Computed values

* indium aluminum nitride InAl₃N₄ in P3m1, No. 156, uniaxially strained by +2% along [0001]: r2SCAN meta-GGA (remark: without LO-TO splitting) highest optical phonon frequency at Γ 818 1/cm
* tantalum niobium nitride Ta₃NbN₂ in P3m1, No. 156: PET-OMat-S (machine-learned potential) (remark: without LO-TO splitting) highest optical phonon frequency at Γ 559 1/cm
* hafnium iridium silicide HfIr₂Si₂ in I4/mmm, No. 139: HSE06 hybrid DFT formation energy from the elements -1.0 eV per atom
* magnesium copper zirconium telluride MgCu₂ZrTe₄ in I4̄2m, No. 121: optB88-vdW calculated lowest direct band-gap energy E_dir 0.728 eV
* AuClCs₃I₂Rb in Pm, No. 6: HSE06+BSE binding energy of the lowest Q = 0 exciton 1.433 eV
* NOP in P4̄, No. 81: HSE06 hybrid DFT (remark: doubtful: it includes the strain energy of another functional's geometry) energy relative to the I212121 phase 111.5 meV/atom
* Hf-Ti-Mo-Ag compound HfTiMoAg in P4mm, No. 99: r2SCAN meta-GGA formation energy from the elements -0.1 eV per atom
* S₄Se₂Sn₃ in C2/m, No. 12: r2SCAN+D3(BJ) calculated lowest direct band-gap energy E_dir 1.395 eV
* CuSiAsTe in R3m: r2SCAN+SOC calculated VBM–CBM gap 0.0 eV
* Al₂CuGaIr₂Ti₃ in Amm2, No. 38: DFT (PBEsol) frequency of the lowest Γ-point optical mode (negative values denote imaginary frequencies) 91.79 1/cm
* Zr2Ti3VC6 in P4/mmm: PET-MAD-S 1.6 (machine-learned potential) frequency of the lowest Γ-point optical mode (negative values denote imaginary frequencies) 111.8 1/cm
* K3Co2BiO6 in C2/m: SevenNet-l3i5 (machine-learned potential) (remark: not the ground state) G_H 38.42 GPa, Hill Young's modulus E_H 99.60 GPa, ω_max(Γ) of the simulation cell 507.7 1/cm, polycrystalline Poisson's ratio ν (Hill average) 0.296, polycrystalline longitudinal elastic wave velocity v_l 5.052 km s⁻¹, v_t (polycrystal) 2.718 km s⁻¹
* Rb2La2SSe3 in P3m1: vdW-DF-cx CBM effective mass 0.63 m0
* Co4P4SeS3 in R3, +1.2% biaxial strain in the (10-10) plane: mBEEF calculated VBM–CBM gap 1.3 eV
* AsRb₃Se₄ in I4̄3m, No. 217: r2SCAN meta-GGA formation energy from the elements -1.0 eV per atom
* Hf2N2Se in P63/mmc, -0.75% biaxial strain in the (0001) plane: HSE06 hybrid DFT frequency of the lowest Γ-point optical mode (negative values denote imaginary frequencies) 52.12 1/cm
* C₂Mo₃N₃Ta₂ in P6̄m2, No. 187: r2SCAN meta-GGA calculated VBM–CBM gap 0.0 eV
* LaCo2Sn2B in P4/mmm, on the lattice of LaCo2Ga2B: r2SCAN meta-GGA magnetization M 0.3 μB per atom
* scandium indium gallium nitride Sc₄InGaN₆ in C2/m, No. 12: PET-OMat-S (machine-learned potential) formation energy from the elements -1.2 eV per atom
* GePTe₂Y₄ in P2/m, No. 10: optPBE-vdW formation energy from the elements -1.5 eV per atom
* Cd₂STe₆Zn₅ in R3m, No. 160: DFT (PBEsol) (remark: doubtful) lattice thermal conductivity κ_L along c at room temperature 1.708 W/(m K)
* Ti-Nb-Co compound TiNbCo₁₀ in C2/m, No. 12: SevenNet-0 (machine-learned potential) G_H 62.79 GPa, Hill Young's modulus E_H 168.7 GPa, ω_max(Γ) of the simulation cell 267.0 1/cm, mixing energy relative to TiCo₅ and NbCo₅ in the Cmmm structure -0.040 meV/atom, polycrystalline Poisson's ratio ν (Hill average) 0.343, polycrystalline longitudinal elastic wave velocity v_l 5.473 km s⁻¹
* Sr-Ti-Pt-Sn compound SrTiPt₂Sn in I4̄m2, No. 119: PET-MAD-S 1.6 (machine-learned potential) formation energy from the elements -0.9 eV per atom
* HfTi2InC in P4/mmm: HSE06 hybrid DFT DOS within ~0.2 eV of E_F 0.504 states/eV per atom, G_H 99.88 GPa, Hill Young's modulus E_H 248.0 GPa, stiffness matrix element C11 306.6 GPa, stiffness matrix element C12 95.52 GPa, stiffness matrix element C13 73.38 GPa